Simulation summary

| Crystal | Symmetry | Functional | Result |
|---|---|---|---|
| Sc-Zr-Ru compound Sc3ZrRu2 | P4/mmm | DFT-r2SCAN | average net Bader charge per Sc atom 1.39 e; average net Bader charge per Zr atom -0.51 e; average net Bader charge per Ru atom -1.84 e |
| scandium hafnium titanium nitride Sc2Hf3TiN6 | C2/m | DFT-r2SCAN | average net Bader charge per Sc atom 1.78 e; average net Bader charge per Hf atom 2.15 e; average net Bader charge per Ti atom 1.72 e; average net Bader charge per N atom -1.96 e |
| hafnium indium carbide Hf3InC | Cmcm | DFT-r2SCAN | average net Bader charge per Hf atom 1.30 e; average net Bader charge per In atom -1.56 e; average net Bader charge per C atom -2.36 e |
| Mg-Hf-In compound MgHf4In5 | P4/mmm | DFT-r2SCAN | average net Bader charge per Mg atom 1.50 e; average net Bader charge per Hf atom 0.78 e; average net Bader charge per In atom -0.92 e |
| CoO7P2Sr | P2_1/c | r²SCAN+U | average net Bader charge per Sr atom 1.71 e; average net Bader charge per Co atom 1.46 e; average net Bader charge per P atom 3.88 e; average net Bader charge per O atom -1.56 e |
| sodium neptunium tantalum oxide NaNpTaO6 | P-31c | r²SCAN+U | average net Bader charge per Na atom 0.91 e; average net Bader charge per Np atom 2.83 e; average net Bader charge per Ta atom 2.96 e; average net Bader charge per O atom -1.12 e |
| CsCoF4 | P-1 | r²SCAN+U | average net Bader charge per Cs atom 0.94 e; average net Bader charge per Co atom 1.96 e; average net Bader charge per F atom -0.73 e |
| Pd-Au-Sn compound Pd3AuSn6 | R-3m | DFT-r2SCAN | average net Bader charge per Pd atom -0.75 e; average net Bader charge per Au atom -0.71 e; average net Bader charge per Sn atom 0.49 e |